Calculated properties

Q: What does DFT-r2SCAN give for monoclinic Zn$_{3}$Ni$_{7}$ (#12)?
A: The plasma frequency ω$_{p}$ is 4.39 eV, the Fermi velocity v$_{F}$ (rms) is 3.77 ×10⁵ m/s, the electrical resistivity times electron MFP is 11.9 ×10⁻¹⁶ Ω m², the minimum unscreened plasma frequency is 4.22 eV, the largest principal plasma frequency is 4.63 eV and the ρλ product along the best axis is 10.9 ×10⁻¹⁶ Ω m².